First-principles data

We ran HSE06 on r2SCAN geometries on a Ga atom (bonded to 4 O; 3.65 Å from the defect) at an O vacancy (charge 0; the missing O was bonded to 2 Ga and 2 Zn; nearest metals Ga at 1.5 Å, Zn at 1.8 Å, Zn at 1.9 Å, Ga at 2.4 Å and Zn at 3.5 Å) in amorphous InGaZnO4 generated with a cooling rate of 3 K/ps (remark: such values missed their lab check; a learned potential made the glass) and found that its NQCC C_Q for Ga-71 is 4.3 MHz. When a Ga atom (bonded to 5 O; 2.72 Å from the defect) at interstitial H (charge +1; as a hydroxyl; nearest metals Ga at 2.4 Å, Ga at 2.4 Å, Ga at 2.7 Å, Ga at 2.7 Å and Ga at 2.7 Å) in Ga2O3 (amorphous) is calculated with r²SCAN (remark: such values missed their lab check; a learned potential made the glass), the NQCC C_Q for Ga-71 is 15.9 MHz and the electric-field-gradient (EFG) asymmetry η is 0.87. We ran LAK on r2SCAN geometries on a Ga atom (neighbours O at 1.82, 1.83, 1.85 and 1.91 Å; nearest metal Ga at 2.91 Å; 2.4 Å from the defect) at interstitial H (charge +1; as a hydroxyl; nearest metals Ga at 2.4 Å, Ga at 2.6 Å, In at 2.8 Å, Zn at 3.1 Å and In at 3.3 Å) in amorphous In-Ga-Zn-O (In:Ga:Zn = 1:1:2) (remark: such values missed their lab check; a learned potential made the glass) and found that its NQCC C_Q for Ga-71 is 17.4 MHz and its electric-field-gradient (EFG) asymmetry η is 0.08. We ran r²SCAN on a Ga atom (bonded to 4 O at 1.82 to 1.90 Å) in amorphous indium gallium oxide with an atomic In:Ga ratio of 2:1 (melt-quench model no. 1, without defects) (remark: such values missed their lab check; a learned potential made the glass) and found that its NQCC C_Q for Ga-71 is 15.9 MHz and its electric-field-gradient (EFG) asymmetry η is 0.80. We ran r²SCAN on a Ga atom (with a share of the trapped electrons; neighbours O at 1.82, 1.89 and 1.89 Å; nearest metal In at 3.05 Å; 1.81 Å from the defect) at an O vacancy (charge 0; the missing O was bonded to 2 In and 1 Ga; nearest metals Ga at 1.8 Å, In at 2.1 Å, In at 2.6 Å, In at 3.1 Å and In at 3.2 Å) in amorphous In-Ga-Zn-O (In:Ga:Zn = 10:1:1) (remark: such values missed their lab check; a learned potential made the glass; it may ionize in a larger cell) and found that its NQCC C_Q for Ga-71 is -10.3 MHz and its electric-field-gradient (EFG) asymmetry η is 0.25. When a Ga atom (neighbours O at 1.81, 1.82 and 1.84 Å; H at 1.69 Å; nearest metal Ga at 2.99 Å; 1.69 Å from the defect) at an O vacancy holding one H (charge +1; as H on metal; the missing O was bonded to 3 Ga; nearest metals Ga at 1.7 Å, Ga at 1.9 Å, Ga at 2.0 Å, Zn at 3.5 Å and Zn at 3.5 Å) in amorphous In-Ga-Zn-O (In:Ga:Zn = 1:3:2) is calculated with LAK on r2SCAN geometries (remark: such values missed their lab check; a learned potential made the glass), the NQCC C_Q for Ga-71 is 22.6 MHz and the electric-field-gradient (EFG) asymmetry η is 0.64. We ran r²SCAN on a Ga atom (bonded to 4 O; 3.55 Å from the defect) at an O vacancy holding one H (charge -1; as H on metal; the missing O was bonded to 1 In, 1 Ga and 2 Zn; nearest metals Ga at 1.9 Å, Zn at 2.0 Å, Zn at 2.3 Å, In at 2.9 Å and Zn at 3.5 Å) in amorphous In-Ga-Zn-O (In:Ga:Zn = 1:3:6) (remark: such values missed their lab check; a learned potential made the glass; it may ionize in a larger cell; metals trap two of the electrons, and in HSE06 such forms are almost never as stable as charge +1) and found that its NQCC C_Q for Ga-71 is 23.8 MHz and its electric-field-gradient (EFG) asymmetry η is 0.75. We ran r2SCAN with semicore states on a Ga atom (bonded to 4 O at 1.81 to 1.91 Å) in amorphous In-Ga-Zn-O (In:Ga:Zn = 2:1:2) (melt-quench model no. 1, without defects) (remark: such values missed their lab check; a learned potential made the glass) and found that its NQCC C_Q for Ga-71 is -15.5 MHz. We ran LAK on r2SCAN geometries on a Ga atom (neighbours O at 1.86, 1.87 and 1.88 Å; H at 1.62 Å; nearest metal Ga at 3.01 Å; 1.62 Å from the defect) at an O vacancy holding one H (charge -1; as H on metal; the missing O was bonded to 3 Ga; nearest metals Ga at 1.8 Å, Ga at 2.2 Å, Ga at 2.4 Å, Ga at 2.8 Å and Zn at 3.2 Å) in amorphous In-Ga-Zn-O (In:Ga:Zn = 1:4:1) (remark: such values missed their lab check; a learned potential made the glass; it may ionize in a larger cell; metals trap two of the electrons, and in HSE06 such forms are almost never as stable as charge +1) and found that its NQCC C_Q for Ga-71 is 17.7 MHz and its electric-field-gradient (EFG) asymmetry η is 0.62. When a Ga atom (neighbours O at 1.93, 1.93, 1.99 and 2.03 Å; H at 1.66 Å; nearest metal Zn at 3.12 Å; 1.66 Å from the defect) at an O vacancy holding two H (charge 0; as two H on metals; the missing O was bonded to 3 In and 1 Ga; nearest metals Ga at 1.9 Å, In at 2.3 Å, In at 2.3 Å, In at 2.4 Å and In at 3.5 Å) in amorphous In-Ga-Zn-O (In:Ga:Zn = 5:1:3) is calculated with HSE06 on r2SCAN geometries (remark: such values missed their lab check; a learned potential made the glass), the NQCC C_Q for Ga-71 is -17.2 MHz and the electric-field-gradient (EFG) asymmetry η is 0.65. When a Ga atom (bonded to 4 O; 3.92 Å from the defect) at interstitial H (charge -1; as a hydroxyl; nearest metals Ga at 2.5 Å, In at 2.6 Å, Ga at 2.6 Å, In at 2.8 Å and Ga at 2.9 Å) in amorphous indium gallium oxide with an atomic In:Ga ratio of 1:2 is calculated with LAK on r2SCAN geometries (remark: such values missed their lab check; a learned potential made the glass; metals trap two of the electrons, and in HSE06 such forms are almost never as stable as charge +1; includes a lasting rearrangement of the glass), the NQCC C_Q for Ga-71 is 8.2 MHz. We ran r²SCAN on a Ga atom (bonded to 4 O; 3.84 Å from the defect) at an O vacancy holding one H (charge +1; as H on metal; the missing O was bonded to 3 In and 1 Zn; nearest metals In at 2.0 Å, In at 2.2 Å, Zn at 2.3 Å, In at 2.4 Å and Zn at 3.2 Å) in amorphous In-Ga-Zn-O (In:Ga:Zn = 4:1:1) (remark: such values missed their lab check; a learned potential made the glass) and found that its NQCC C_Q for Ga-71 is -23.8 MHz and its electric-field-gradient (EFG) asymmetry η is 0.70. We ran r²SCAN on a Ga atom (bonded to 4 O; 3.73 Å from the defect) at an O vacancy holding two H (charge 0; as two H on metals; the missing O was bonded to 2 In, 1 Ga and 1 Zn; nearest metals In at 1.8 Å, Ga at 2.1 Å, Zn at 2.4 Å, In at 2.4 Å and In at 3.4 Å) in amorphous In-Ga-Zn-O (In:Ga:Zn = 2:3:1) (remark: such values missed their lab check; a learned potential made the glass) and found that its NQCC C_Q for Ga-71 is -12.9 MHz and its electric-field-gradient (EFG) asymmetry η is 0.56. When a Ga atom (bonded to 6 O; 3.62 Å from the defect) at interstitial H (charge +1; as a hydroxyl; nearest metals In at 2.5 Å, In at 2.7 Å, In at 2.7 Å, In at 2.7 Å and Zn at 2.7 Å) in amorphous In-Ga-Zn oxide (In:Ga:Zn = 2:2:1) is calculated with HSE06 on r2SCAN geometries (remark: such values missed their lab check; a learned potential made the glass; includes a lasting rearrangement of the glass), the NQCC C_Q for Ga-71 is -9.7 MHz. We ran r²SCAN on a Ga atom (bonded to 4 O; 3.50 Å from the defect) at an O vacancy holding one H (charge -1; as H on metal; the missing O was bonded to 1 In, 1 Ga and 2 Zn; nearest metals In at 1.8 Å, Zn at 2.0 Å, Zn at 2.3 Å, Ga at 2.7 Å and Ga at 3.5 Å) in amorphous In-Ga-Zn-O (In:Ga:Zn = 2:1:1) (remark: such values missed their lab check; a learned potential made the glass; it may ionize in a larger cell; metals trap two of the electrons, and in HSE06 such forms are almost never as stable as charge +1) and found that its NQCC C_Q for Ga-71 is 23.6 MHz and its electric-field-gradient (EFG) asymmetry η is 0.69. When a Ga atom (bonded to 4 O; 3.03 Å from the defect) at interstitial H (charge -1; as H on metal; nearest metals Ga at 1.5 Å, Ga at 2.5 Å, In at 2.5 Å, Ga at 3.0 Å and Ga at 3.2 Å) in amorphous indium gallium oxide with an atomic In:Ga ratio of 1:5 is calculated with r²SCAN (remark: such values missed their lab check; a learned potential made the glass; usually not the lowest form at this charge; includes a lasting rearrangement of the glass), the NQCC C_Q for Ga-71 is 17.4 MHz and the electric-field-gradient (EFG) asymmetry η is 0.73. We ran r²SCAN on a Ga atom (bonded to 4 O; 3.79 Å from the defect) at interstitial H (charge +1; as a hydroxyl; nearest metals Ga at 2.4 Å, In at 2.6 Å, In at 2.6 Å, In at 2.9 Å and In at 3.2 Å) in amorphous indium gallium oxide with an atomic In:Ga ratio of 1:1 (remark: such values missed their lab check; a learned potential made the glass) and found that its NQCC C_Q for Ga-71 is -25.1 MHz and its electric-field-gradient (EFG) asymmetry η is 0.61. We ran LAK on r2SCAN geometries on a Ga atom (bonded to 5 O; to 4 O without the defect; 2.99 Å from the defect) at interstitial H (charge -1; as a hydroxyl; nearest metals Ga at 2.3 Å, Zn at 2.3 Å, In at 2.6 Å, Ga at 2.8 Å and Ga at 3.0 Å) in amorphous In-Ga-Zn oxide (In:Ga:Zn = 1:2:1) (remark: such values missed their lab check; a learned potential made the glass; it may ionize in a larger cell; metals trap two of the electrons, and in HSE06 such forms are almost never as stable as charge +1; the sign means little, as η is near 1) and found that its NQCC C_Q for Ga-71 is -10.4 MHz. When a Ga atom (bonded to 4 O at 1.82 to 1.89 Å) in amorphous In-Ga-Zn oxide (In:Ga:Zn = 4:2:3) (defect-free, quenched sample 3) is calculated with LAK on r2SCAN geometries (remark: such values missed their lab check; a learned potential made the glass), the NQCC C_Q for Ga-71 is 17.4 MHz. When a Ga atom (bonded to 4 O; to 5 O without the defect; 2.03 Å from the defect) at an O vacancy holding one H (charge +1; as H on metal; the missing O was bonded to 3 Ga; nearest metals Ga at 1.8 Å, Ga at 2.0 Å, Ga at 2.0 Å, Zn at 3.2 Å and Ga at 3.4 Å) in amorphous gallium zinc oxide with an atomic Ga:Zn ratio of 5:1 is calculated with LAK on r2SCAN geometries (remark: such values missed their lab check; a learned potential made the glass; includes a lasting rearrangement of the glass), the NQCC C_Q for Ga-71 is 19.1 MHz. When a Ga atom (bonded to 4 O at 1.83 to 1.92 Å) (the higher in coupling of 2 such) in amorphous gallium zinc oxide with an atomic Ga:Zn ratio of 1:1 (melt-quench model no. 2, without defects) is calculated with r2SCAN with semicore states (remark: such values missed their lab check; a learned potential made the glass), the NQCC C_Q for Ga-71 is 20.4 MHz.